Simulation summary

According to RPBE on rescaled rev-vdW-DF2 geometries, P_Ni in FM Ni(100) (site depth 1.7 Å) (remark: the same calculation in rev-vdW-DF2 missed its lab check on pure metals) has an E_sub (P from PH3(g) − 3/2 H2(g), Ni to FM bulk Ni) of -0.72 eV and a seg. energy (ref. like site at depth 5.2 Å, negative favors this site) of -0.01 eV.

According to r2SCAN ΔSCF, C on O's site next to Ge on Si's site in alpha-quartz SiO2 in P3221 (charge -2, atom: Si with 3 O at 1.63 to 1.65 Å and 1 C at 1.79 Å, part of the defect) (remark: such values missed their lab check; the frozen core may make Si's shifts 10 to 20% too large) has a Si 2p binding energy shift with respect to the pristine bulk of -2.90 eV, an initial-state contribution to the Si 2p core-level shift relative to the perfect crystal of -2.48 eV and a screening contribution to the Si 2p binding-energy shift with respect to the pristine crystal of -0.42 eV.

At the rev-vdW-DF2//r2SCAN+rVV10 level, the reaction Bi (adatom) + Sb (top layer) → Bi (top layer) + Sb (adatom) (an adatom's exchange into the top layer) on unpassivated clean GaSb(110) surface (cell cross-section 1.58 nm² parallel to the surface) (remark: not checked against measurements) shows an activation energy of 0.81 eV and a barrier for the reverse reaction of 0.60 eV.

According to DFT (r2SCAN), an In atom (bonded to 6 O; 2.23 Å from the defect) at an O vacancy (charge +2; the missing O was bonded to 3 In and 1 Zn; nearest metals In at 2.2 Å, Zn at 2.3 Å, In at 2.4 Å, In at 2.6 Å and Ga at 3.1 Å) in a-InGaZnO4 (remark: such values missed their lab check, which had only other elements; a learned potential made the glass) has a ¹¹⁵In quadrupolar coupling constant C_Q of 304 MHz and an asymmetry parameter η of the electric field gradient tensor of 0.23.

According to r2SCAN+rVV10, the reaction Si (adatom) + Al (top layer) → Si (top layer) + Al (adatom) (an adatom's exchange into the top layer) on unpassivated clean AlN(11-20) surface (cell cross-section 1.07 nm² parallel to the surface) has a ΔZPE of reaction of 0.01 eV.

According to r2SCAN+rVV10, a surface Ti atom (bonded to 4 Si, and to 2 O and Ru of the adsorbate; level with the adsorbate-free surface's top heavy atom) beside reacted RuO4 (split into O3Ru (on Si and Ti) and O (on Si and Ti)) on pristine C54 TiSi2(001) (coverage 0.64 × 10¹⁴ cm⁻²) (remark: the thin slab distorts; the surface is metastable, as it has a lower form; other products may be lower) has a Ti-Si bond length (min) of 2.55 Å, a largest bond length d(Ti–Si) of 2.83 Å, a closest Ti–O contact distance to the adsorbate of 1.93 Å, a distance from Ti to its farthest bonded O neighbour in the adsorbate of 2.07 Å and a d(Ti–Ru_ads) of 2.52 Å.

According to hybrid DFT (HSE06), an O atom (bonded to 3 Al at 1.78 to 1.92 Å; 2.0 Å into the amorphous Al2O3 from the interface) in a stack of amorphous Al2O3 on cubic bixbyite In2O3(001) (remark: one small model of the interface) has a ground-state intrinsic atomic orbital (IAO) charge on the oxygen atom of -0.89 e.

According to r2SCAN+rVV10, single vanadium atom on free-standing graphene with a divacancy whose 4 rim carbons each carry one H (in its adsorbed configuration) has a net atomic charge of V from Bader analysis of 1.18 e, a m_Hirshfeld(V) of 2.49 Bohr magnetons, a total magnetic moment of 3 Bohr magnetons, a shortest vanadium–hydrogen distance of 1.89 Å and a shortest vanadium–carbon distance of 2.14 Å.

At the ωB97X-D3(BJ) level, gaseous pyridazine shows a ZPE of 2.098 eV.

According to optB88-vdW//rev-vdW-DF2, adsorbed Al(N(CH3)2)I2 on the mixed Al–Sc-terminated (111) facet of Al3Sc (remark: the same calculation in rev-vdW-DF2 missed its lab check) has a binding energy to the surface (negative if bound) of -2.44 eV and a formation energy relative to Al(s), CH4(g), NH3(g), HI(g) and H2(g) of -3.03 eV.

According to optB88-vdW//r2SCAN+rVV10, the reaction [C2H5S]* + HfCl4 → Cl* + [C2H5S]HfCl3 at a full inhibitor layer of ethanethiol (bound by EtSH → C2H5S* + ½ H2; 6.3 per nm²), less one molecule per cell, on bare Ru(0001) (1.57 nm² cell) (remark: not checked against measurements) has a ΔEr for non-interacting reactants going to non-interacting products of 1.20 eV.

At the r2SCAN-D4//ωB97X-D3(BJ) level, gaseous SnFI2 (name: fluorodiiodotin) (remark: not checked against measurements; probably a little low, as the bonds to iodine come out too short) shows a VEA of 3.08 eV and an anion vertical detachment energy of 3.93 eV.